r²SCAN gives CoFe₃Hf₂ (R3̄m) a real part of the relative permittivity at 633 nm of 0.75 and an imaginary part of the relative permittivity at 633 nm of 31.
r²SCAN predicts that La2MgZn (P4/mmm) has a bulk modulus B0 of 40 GPa.
r²SCAN predicts that Zn₂Pt₃W (P4/mmm) has a real part of the relative permittivity at 633 nm of -2.3 and an imaginary part of the relative permittivity at 633 nm of 23.
r2SCAN shifted to the HSE06 gap predicts that HgPbCaO₄ (P2/m) has a long-wavelength refractive index of 2.29, an electronic contribution to the dielectric constant of 5.26, an index of refraction at 589 nm of 2.57, a birefringence in the long-wavelength limit of 0.055, a birefringence at a wavelength of 589 nm of 0.176 and a direct-transition absorption onset at α = 1 × 10⁴ cm⁻¹ of 2.14 eV.
r²SCAN gives LaAs₂P₃ (P2₁/m) an interband contribution to ε2 at 0.5 eV of 0.49, an interband contribution to ε2 at 0.75 eV of 0.98, an interband contribution to ε2 at 1 eV of 1.6, an interband contribution to ε2 at 1.25 eV of 2.9, an interband contribution to ε2 at 1.5 eV of 4.8 and an interband contribution to ε2 at 2 eV of 10.
r2SCAN shifted to the HSE06 gap gives Er2CdS4 (Fd-3m) a direct contribution to the absorption coefficient at 589 nm of 0.16 per μm and an ideal solar cell efficiency for a 0.5 μm thick absorber with direct absorption only of 12.4 %.
HSE gives thallium(I) oxide (R3̄m) a computed Eg of 1.00 eV.
r²SCAN predicts that AlPd₂La (R3̄m) has a formation energy from the elements of -0.90 eV/atom.
r²SCAN gives La5ScZn6 (Immm) an electronic density of states at the Fermi level N(EF) of 1.08 per eV per atom.
r2SCAN+SOC gives YAl3N4 (Cm) a VB spin splitting of 13 meV and an energy separation of the spin-split conduction bands of 0.00 meV.
r²SCAN predicts that Y4SiAs2Se (I-4m2) has a volume of 24.6 A^3/atom.
r²SCAN predicts that Nb₅Ta (Cmmm) has a mean Bader charge on tantalum atoms of -0.21 e and a mean Bader charge on niobium atoms of 0.04 e.
r²SCAN predicts that ZnCdPbF₆ (P3̄1c) has an effective mass of holes in the a–b plane of 1.5 mₑ and a c-axis hole effective mass of 1.1 mₑ.
r²SCAN predicts that Al₃Ag₂NiZr₂Hf (Amm2) has a 4d orbital population per Ag atom (occupied states) of 9.6, a DOS-weighted average of E − EF over occupied Ag 4d states of -5.83 eV, a 3p orbital population per Al atom (occupied states) of 2.5 and a DOS-weighted average of E − EF over occupied Al 3p states of -3.10 eV.
r²SCAN predicts that SnIrRhMg (F4̄3m) has a 4d orbital population per Rh atom (occupied states) of 8.6, a DOS-weighted average of E − EF over occupied Rh 4d states of -2.94 eV, a 5d orbital population per Ir atom (occupied states) of 8.4, a DOS-weighted average of E − EF over occupied Ir 5d states of -3.14 eV, a 5s orbital population per Sn atom (occupied states) of 1.3 and a DOS-weighted average of E − EF over occupied Sn 5s states of -9.22 eV.
r2SCAN shifted to the HSE06 gap predicts that MoNa₃H₈ (I4̄2m) has a long-wavelength refractive index of 1.82, an electronic contribution to the dielectric constant of 3.33, an index of refraction at 589 nm of 1.88, a birefringence in the long-wavelength limit of 0.014, a birefringence at a wavelength of 589 nm of 0.007 and an Abbe coefficient of 18.